According to vdW-DF-C09, Sn substituting for Al (next to 3 As and 1 P) in Al2PAs (P3m1) (1 in 18) (remark: doubtful: it includes the strain energy of another functional's geometry) has a substitution energy of 1.94 eV.
At the rev-vdW-DF2 level, the Ga(Al) defect (5-fold site) in tetragonal BaAl₄ (I4/mmm) (1-in-20 doping, with +1.5% equibiaxial strain parallel to (001)) (remark: doubtful: it includes the strain energy of another functional's geometry) shows a substitution energy of -0.27 eV.
According to PET-OMat-S+D3(BJ) (machine-learned potential), the Al(Zn) defect (site 2 of 3) in trigonal ordered Mg₀.₂₅Zn₀.₇₅O (P3m1) (1-in-12 doping, with -2% equibiaxial strain parallel to (0001)) has a substitution energy of -2.67 eV.
At the DFT-r2SCAN level, the Te(Br) defect in orthorhombic gold(I) bromide (AuBr) (Fddd) (1-in-16 doping, with +2% equibiaxial strain parallel to (110)) (remark: doubtful: it includes the strain energy of another functional's geometry) shows a substitution energy of 0.90 eV.
According to DFT-PBEsol, the Ta(Nb) defect in cubic NbMoCo₄ (F4̄3m) (1-in-4 replacement) has a substitution energy of -0.20 eV.
At the DFT-r2SCAN level, the Mo(Zr) defect in cubic ordered Zr₀.₂₅Ti₀.₇₅N (Pm3̄m) (1-in-4 replacement) shows a substitution energy of 2.77 eV.
According to MACE-MPA-0 (machine-learned potential), the Sn(In) defect in tetragonal InHF₂ (P4/mmm) (1-in-8 replacement) (remark: doubtful: it relaxed to a cell whose proportions differ from the given one's by over 8%) has a substitution energy of -2.57 eV.
According to DFT-PBE, the P(O) defect (site 3 of 3) in orthorhombic ordered Ge₀.₂₅Sn₀.₇₅O₂ (Immm) (1-in-16 replacement) has a substitution energy of 5.60 eV.
At the PET-OMAD-S+D3(BJ) (machine-learned potential) level, the As(Se) defect in trigonal Sn₃S₅Se (P3m1) (1-in-4 replacement) shows a substitution energy of 1.53 eV.
At the r2SCAN+D4 level, the Ga(Al) defect (site 2 of 4) in trigonal InAl₂N₃ (P3m1) (1-in-12 replacement) (remark: doubtful: it includes the strain energy of another functional's geometry) shows a substitution energy of 1.88 eV.
At the rVV10 level, Br substituting for S in Sn2SSe (Pmn21) (1 in 8) shows a substitution energy of 0.14 eV.
According to RPBE, Bi substituting for Te in In2Ga2Se3Te (P3m1) (1 in 4) (remark: doubtful: it includes the strain energy of another functional's geometry) has a substitution energy of 1.07 eV.
According to PET-OMAD-S (machine-learned potential), Na substituting for Cd (next to 4 Br and 2 S) in CdSbS2Br (C2/m) (1 in 6) has a substitution energy of -0.58 eV.
At the DFT-r2SCAN level, Hg substituting for Ga (site 2 of 4) in Ga4B2P5Sb (P3m1) (1 in 16) (remark: doubtful: it includes the strain energy of another functional's geometry) shows a substitution energy of 1.91 eV.
According to revPBE+D3(BJ), Cs substituting for Rb in RbBi2 (Fd-3m) (1 in 8) has a substitution energy of 0.00 eV.
According to MACE-MPA-0 (machine-learned potential), S substituting for Cl (8-fold site) in Cs6OCl4 (R-3c) (1 in 16) has a substitution energy of 1.95 eV.